First-principles data

At the rev-vdW-DF2 level, MoSeTe [P63mc] shows a mean electron mass of 0.53 m_e.
According to r²SCAN, Pd6NiBi [P4/mmm] (-1% uniaxial strain along [001]) (remark: doubtful) has a volume of 15.6 Å³/atom.
According to r²SCAN, Mn4Al3 [I4/mmm] has a density of states within about 0.2 eV of the Fermi level of 0.778 states/eV per atom.
According to r²SCAN, trigonal ordered Mg0.5Cd0.5S [P3m1, trigonal] has a volume of 24.0 Å³/atom.